Calculated properties

Crystal, Space group, Functional, Remark, Result
RbPbPdF6 (rubidium lead palladium fluoride), Imma, DFT (r2SCAN), -, minimum Pd–F interatomic distance 1.96 angstrom; minimum Pb–F interatomic distance 2.40 angstrom; minimum Rb–F interatomic distance 2.82 angstrom
Ba-Sr-Pd compound Ba8SrPd4, C2/m, DFT (r2SCAN), -, site-projected magnetic moment of Sr 0.07 μ_B
Ti-Cu-Zn compound TiCuZn2, P4/mmm, DFT (r2SCAN), -, unscreened Drude plasma frequency ħω_p 5.43 eV; lowest bare plasma energy over all polarisations 4.29 eV; first (lowest) plasmon energy 14.80 eV; Q_LSP (−ε′/ε″) at 633 nm 0.05; αs (opaque sample) 40 %; visible light transmittance of a 10 nm film 31 %
Y-Sc-Au compound Y2ScAu, Imm2, DFT (r2SCAN), -, calculated electronic band gap Eg with SOC included 0.00 eV
Ti-V-Ga compound Ti2VGa, P4/mmm, DFT (r2SCAN), "With all its spins parallel, the crystal lies 15 meV per spin above this order in r2SCAN, which is far less than in the model. So its spins don't follow the model, and none of these values can be relied on", average on-site plus induced spin moment μs per V 1.32 μ_B
MnCsPO3F3, P21, r2SCAN+U shifted to the HSE06 gap, -, long-wavelength refractive index 1.59; high-frequency dielectric constant ε∞ 2.52; refractive index n (λ = 589 nm) 1.61; long-wavelength birefringence 0.054; birefringence at 589 nm 0.058; Abbe value 35
Pd2SrGeSb, P4/nmm, DFT (r2SCAN), -, interband ε2 at 0.5 eV 52; interband ε2 at 0.75 eV 38; interband ε2 at 1 eV 31; interband ε2 at 1.25 eV 20; interband ε2 at 1.5 eV 15; interband ε2 at 2 eV 8.5
SrTi(BO3)2, R-3, DFT (r2SCAN), -, Ti quadrupolar coupling magnitude 0.128 MHz; highest NQR transition frequency for Ti 0.027 MHz; electric field gradient Vzz at B 2.74 ×10²¹ V/m²; electric field gradient asymmetry η at the boron nucleus 0.00; B quadrupolar coupling magnitude 2.68 MHz; highest NQR transition frequency for B 1.34 MHz
C11H17N5O5, C2, r2SCAN with spin–orbit coupling, -, hole-band spin splitting 0.00 meV; conduction-band spin splitting Δc 0.00 meV
Ca-Au-Ga compound Ca3Au2Ga, P4/mmm, DFT (r2SCAN), -, atomic volume 23.8 Å³/atom
In2TiBr2Cl4, C2/m, r2SCAN+U+rVV10, -, minimum Ti–Cl interatomic distance 2.34 angstrom; minimum Ti–Br interatomic distance 2.53 angstrom; minimum In–Cl interatomic distance 3.29 angstrom
GaSn4Sb5, R3m, r2SCAN+rVV10, -, "pressure coefficient of the band gap dE_g/dP -303 meV/GPa; calculated volume deformation potential of the band gap aV 5.32 eV; calculated direct band gap deformation potential ∂Eg,dir/∂ln V 1.16 eV; bulk modulus under hydrostatic loading 17.6 GPa"
CsLiBi2Se4, Cmcm, r2SCAN+rVV10, -, number of electrons in occupied 5p states per Cs atom 6.0; band center ε_5p − E_VBM of occupied Cs states -7.78 eV; number of electrons in occupied 6s states per Bi atom 2.0; band center ε_6s − E_VBM of occupied Bi states -10.17 eV; number of electrons in occupied 6p states per Bi atom 2.3; number of electrons in occupied 4p states per Se atom 4.8
YCu2F8 (yttrium copper fluoride), I422, DFT (r2SCAN), -, site-projected magnetic moment of Cu 0.40 μ_B
Ti-Co-Al compound Ti6Co7Al16, Fm-3m, DFT (r2SCAN), -, atomic volume 13.8 Å³/atom
Pd4Te3Se2, C2/m, DFT (r2SCAN), -, interband ε2 at 0.5 eV 124; interband ε2 at 0.75 eV 90; interband ε2 at 1 eV 50; interband ε2 at 1.25 eV 36; interband ε2 at 1.5 eV 31; interband ε2 at 2 eV 17